Simulation summary

HSE06 gives Mg on the Si site (Mg_Si) in 4H-SiC [P63mc, #186] (4H polytype, charge -1, spin 1/2, on the quasi-cubic site of Si, about Cs symmetry, nucleus: C with 4 Si at 1.88 to 1.89 Å, 2.97 Å from the atom with the most spin, mean of 2 alike) an A(¹³C) principal value (smallest in magnitude) of 0.75 MHz, a middle principal component of the carbon-13 HFC tensor (ordered by magnitude) of 1.04 MHz, a largest-magnitude principal value of the ¹³C hyperfine tensor of 6.05 MHz and a part of the ¹³C hyperfine constant a_iso due to core-electron spin polarization of -1.55 MHz.

RPBE//rev-vdW-DF2 gives *Nb(CH3)3 → *Nb(CH3)2 + *CH3 on the Si-terminated (10-12) facet of NbSi2 (remark: this method puts whole depositions too far uphill; the surface itself rearranges; a bond is so stretched that an adsorbate may be little more than its pieces) a reaction energy with each species adsorbed separately of -0.80 eV.

rev-vdW-DF2 gives the reaction CH* → C* + H* on Si-terminated IrSi(011) (axes b < a < c) (remark: the surface itself rearranges) a C-H bond length in the transition state (breaking bond) of 1.74 angstrom, an abs(ν_imag) at the TS, rigid slab of 824 cm^-1, a net Bader charge on the adsorbate in the activated complex of -0.93 e and a ZPE correction to Ea,fwd of -0.13 eV.

HSE06 predicts that Y on the Si site (Y_Si) in zircon-type HfSiO4 (remark: not checked against measurements) has a zero-phonon transition energy for electron capture by the q = 0 defect of 5.51 eV, a Franck–Condon relaxation energy on electron trapping by the 0 charge state of 1.65 eV, an avg. phonon energy (e⁻ capture at q = 0) of 89 meV, a classical barrier for electron capture by multiphonon emission at a center of charge 0 of 2.25 eV, an emission peak energy for radiative electron capture in charge state 0 of 3.86 eV and an emission linewidth at 300 K for electron capture by the 0 charge state of 0.93 eV.

GGA-PBEsol gives tetragonal (P42/nmc) Hf0.5Zr0.5O2 with N on 3.12% of the anion sites and compensating vacancies on 1.56% of the O sites (clamped to the polar phase's (001) plane at 0% biaxial strain, in its own lowest orientation, one quasi-random Hf16Zr16O61N2 cell) (remark: not checked against measurements; the tetragonal cell is distorted, and is tetragonal only on average) a shortest axis of the pseudocubic unit cell of 5.036 angstrom, a pseudocubic lattice parameter bpc, with apc ≤ bpc ≤ cpc of 5.075 angstrom and a longest pseudocubic lattice constant of 5.238 angstrom.

r²SCAN + T-matrix predicts that Re on Si's site in zinc-blende GeSi [F-43m] (ordered model, charge -1) (remark: not checked against measurements; the real, disordered material conducts heat much less well) has a resonance frequency for phonon scattering of 2.0 THz.

HSE06 on r²SCAN geometries gives an In atom (bonded to 6 O; 3.51 Å from the defect) at interstitial H (charge +1; as a hydroxyl; nearest metals Zn at 2.7 Å, In at 2.7 Å, In at 2.9 Å, Zn at 3.0 Å and In at 3.2 Å) in amorphous In-Zn oxide (In:Zn = 2:1) (remark: such values missed their lab check, which had only other elements; a learned potential made the glass) a C_Q(¹¹⁵In) of 258 MHz.

HSE06 gives an O interstitial (O_i) in ZnGaInO4 [P2/m, #10] (Ga and Zn ordered in rows, charge +1, spin 1/2, about Cs symmetry, nucleus: O with 1 Zn at 2.00 Å and 3 In at 2.15 to 2.18 Å, 3.8 Å from the atom with the most spin, mean of 2 alike) (remark: the state is in doubt) a p-orbital spin population in the atom's PAW sphere of 0.023 electrons.